Calculated properties

HISS gives C_i near the nitrided SiO2/4H-SiC(11-20) interface (0.1 Å from interface 2 inside amorphous SiO2, coordinated by 1 H + 1 N + 1 Si in the +2 charge state and by 1 O + 2 Si in the -2 state) (remark: one site in one model; one charge is only metastable; includes a wider rearrangement of the stack; its rebonding leaves an atom further out short of a bond; the defect moves or rebonds away from this site; the same calculation in HSE06 missed its lab check) an E_t − E_v (0/-1), 4H-SiC of 4.34 eV.